(CNCl)(CO₂)₂ (P3m1) / r2SCAN+D4 / crystallographic density Dx 1.67 g cm⁻³ / energy relative to competing phases 170 meV per atom
BaHgO2 (R-3m) / r2SCAN / crystallographic density Dx 6.44 g cm⁻³ / cohesive energy 3.82 eV per atom
double half-Heusler Ti₂FeNiSb₂ / PBE / crystallographic density Dx 7.26 g cm⁻³ / cohesive energy 4.85 eV per atom
MnTa₃S₆ (P6₃22) / r2SCAN+rVV10 / crystallographic density Dx 7.29 g cm⁻³ / energy relative to competing phases -34 meV per atom / cohesive energy 5.99 eV per atom / density of states at the Fermi level 0.27 per eV per atom
Cs₂CuMnS₄ (Fddd) / PBE / crystallographic density Dx 3.53 g cm⁻³ / cohesive energy 3.47 eV per atom
CoFeVO₄ (Imma) / r2SCAN / crystallographic density Dx 5.25 g cm⁻³ / energy relative to competing phases -4 meV per atom / cohesive energy 5.55 eV per atom
Rb₂PbThF₈ (Pm) / r2SCAN / crystallographic density Dx 5.80 g cm⁻³ / cohesive energy 4.93 eV per atom
Zr₂B₂H₃ (R3̄m) / PBE / crystallographic density Dx 5.89 g cm⁻³ / energy relative to competing phases 124 meV per atom / cohesive energy 5.09 eV per atom / density of states at the Fermi level 0.30 per eV per atom
Lu₁₂Ni₂Pb₃ (I4/mmm) / r2SCAN / crystallographic density Dx 10.76 g cm⁻³ / energy relative to competing phases 56 meV per atom / cohesive energy 4.44 eV per atom / density of states at the Fermi level 0.52 per eV per atom
SrBe(OH)₄ (C2) / r2SCAN+rVV10 / crystallographic density Dx 3.13 g cm⁻³ / energy relative to competing phases 27 meV per atom / cohesive energy 4.58 eV per atom
Ag₂NbSbO₆ (Imma) / r2SCAN / crystallographic density Dx 6.28 g cm⁻³ / energy relative to competing phases 39 meV per atom / cohesive energy 4.76 eV per atom
Cs6Cr5S8 (Cm) / r2SCAN / crystallographic density Dx 3.59 g cm⁻³ / energy relative to competing phases 31 meV per atom / cohesive energy 3.48 eV per atom